Computed values

| Crystal | Space group | Functional | Result |
|---|---|---|---|
| L21 ScAu2Al | - | SCAN | density of states within about 0.2 eV of the Fermi energy 0.415 states/eV per atom; average Fermi velocity 7.885 10⁵ m/s |
| Mo2Ge3 | I4/mmm | DFT (PBEsol) | bulk modulus B0 186 GPa |